Calculated properties

With BEEF-vdW, we obtain for Hg substituting for Au in TiAu2Cu (P4/mmm) (1 in 16) (remark: doubtful: it includes the strain energy of another functional's geometry) a substitutional energy of 0.9 eV.

Calculations on the (010) In2ScN3 surface (#71) (film 7.0 angstroms in thickness) with hybrid DFT (HSE06) yield an E_vac − E_VBM of 4.5 eV.

Calculations on CaAg4P2 (Cmmm) with DFT (LDA) yield a density of electronic states g(E) within roughly 0.4 eV on either side of the Fermi level of 0.252 states/eV per atom.

Calculations on the (101) surface of CaNi4Si2 (I4/mcm) (12.7 Å film) with DFT-PBEsol yield a surface energy σ of 1.8 J m⁻².

With WC, we obtain for the (010) Zn2MgS3 surface (#44) (film 17.4 angstroms in thickness) (remark: doubtful: it includes the strain energy of another functional's geometry) a surface energy σ of 0.5 J m⁻².

Calculations on a neutral yttrium monovacancy (site 1 of 3) in ScY5Sb6 (#12) (cell size N_atoms = 36) with hybrid DFT (HSE06) yield a density of electronic states g(E) within roughly 0.4 eV on either side of the Fermi level of 0.212 states/eV per atom.

With DFT (r2SCAN), we obtain for the (100) surface of Pt4Ni3Sn (I4/mmm) (7.8 Å film) (remark: doubtful: the cell isn't fully relaxed) a calculated band gap of 0.0 eV.

Calculations on SnVWMoS8 (#8) with rVV10 yield a cell volume per atom of 20 Å3/atom.

With DFT (LDA), we obtain for the (001) KGeTe3 surface (#2) (film 13.0 angstroms in thickness) an E_vac − E_CBM of 3.5 eV.

With rMS-RPBEl, we obtain for the (001) AuNiY surface (#14) (film 13.7 angstroms in thickness) a density of electronic states g(E) within roughly 0.2 eV on either side of the Fermi level of 0.663 states/eV per atom.

Calculations on a neutral cadmium monovacancy (site 7 of 7) in Cd7Se6Te (#160) (vs. pure elements, 42 atoms/cell) with WC (remark: doubtful: it includes the strain energy of another functional's geometry) yield an energy of formation of 3.3 eV.

Calculations on the (100) ordered Hg0.5Zn0.5Te surface (#31) (film 6.6 angstroms in thickness) with DFT-PBEsol yield a surface energy σ of 0.3 J m⁻².

Calculations on a (110) film of MgYAuCu (about 7 Å thick, with Li for the outermost Au) with DFT (r2SCAN) (remark: doubtful) yield a density of electronic states g(E) within roughly 0.2 eV on either side of the Fermi level of 0.662 states/eV per atom.

Calculations on neutral hydrogen at an interstitial site in MgK2Cl2I2 (#139) (cell size N_atoms = 35) with DFT (r2SCAN) yield a maximum change in position of a host atom of 0.076 Å.

Calculations on Sn3Au3Ca (#11) with PET-MAD-S 1.6 (machine-learned potential) (remark: without LO-TO splitting) yield a highest-frequency Γ mode without LO–TO splitting of 164 cm^-1.

With HISS, we obtain for a neutral iron monovacancy (7-fold site) in NiFe8Y3 (#166) (cell size N_atoms = 36) a largest single-site spin moment (m_max) of 3.011 μ_B.

Calculations on calcium at the potassium position in K2H2FeOF5 (#15) (on 1 of 8 sublattice sites) with DFT (r2SCAN) yield a unit-cell edge length a of 9.602 Å, a length of lattice vector b of 7.746 Å, a c-axis lattice parameter of 7.869 Å, an average bond length at the dopant site (7 nearest neighbors) of 2.386 Å and a ΔV_atom/V_atom of -2.265 %.

With EAM (force field), we obtain for the (110) surface of Al (I4/mmm) (10.0 Å film) (remark: doubtful) a surface energy σ of 1.0 J m⁻². When Al (Fm-3m) is measured, the mean surface energy is 0.98 J/m² (crystal-vapor).

With DFT (r2SCAN), we obtain for the (001) InBa2O4 surface (#139) (film 19.8 angstroms in thickness) a work function of 4.2 eV.

Calculations on a neutral scandium monovacancy in CrScO3 (#62) (vs. pure elements, 40 atoms/cell) with DFT-PBEsol (remark: not the ground state) yield an energy of formation of 6.9 eV.

With B3LYP, we obtain for AlGaScN3 (#36) a calculated largest energy gap near the Fermi level of 4.608 eV and a calculated highest occupied to lowest unoccupied eigenvalue gap of 4.608 eV.

With hybrid DFT (HSE06), we obtain for Cd4Mn3Sc2 (#69) a cell volume per atom of 21 Å3/atom.

Calculations on Al2Ga2YLa (#164) with PET-MAD-S 1.6 (machine-learned potential) yield a shear modulus (VRH average) of 44.98 GPa, a Young's modulus E in the Hill approximation of 111.0 GPa, a C11 of 140.3 GPa, a C12 of 35.10 GPa, a C13 of 48.79 GPa and a C33 of 88.87 GPa.

With hybrid DFT (HSE06), we obtain for tungsten at the calcium position in triclinic CaGe2O5 (on 1 of 4 sublattice sites) a substitutional energy of 8.8 eV.

With hybrid DFT (HSE06), we obtain for niobium at the tantalum position in PtTaS2Se2 (#156) (on 1 of 4 sublattice sites) a density of electronic states g(E) within roughly 0.4 eV on either side of the Fermi level of 0.247 states/eV per atom.

Calculations on the (100) CoZr3Si2 surface (#62) (film 10.5 angstroms in thickness) with HSEsol yield a calculated band gap of 0.0 eV.

Calculations on the (11-20) SnPb3O6 surface (#148) (film 8.9 angstroms in thickness) with r2SCAN+rVV10 (remark: doubtful: it includes the strain energy of another functional's geometry) yield a surface energy σ of 1.1 J m⁻².

Calculations on Al2GaIn4N7 (#8) with DFT (r2SCAN) yield a calculated largest energy gap near the Fermi level of 0.941 eV and a calculated highest occupied to lowest unoccupied eigenvalue gap of 0.941 eV.

Calculations on AgNiPt2 (#123) with EAM (force field) (remark: without LO-TO splitting) yield a highest-frequency Γ mode without LO–TO splitting of 243 cm^-1.

With hybrid DFT (HSE06), we obtain for the (001) La4GeSb surface (#11) (film 8.6 angstroms in thickness) a calculated band gap of 0.0 eV.

With hybrid DFT (HSE06), we obtain for Sc5CuSe5S3 (Cm) an average distance d_avg from S to the 4 nearest atoms of 2.567 Å and an average distance d_avg from Se to the 4 nearest atoms of 2.648 Å.

With SevenNet-0 (machine-learned potential), we obtain for the (110) Nb2Sr2O7 surface (#12) (film 11.2 angstroms in thickness) a surface energy σ of 0.5 J m⁻².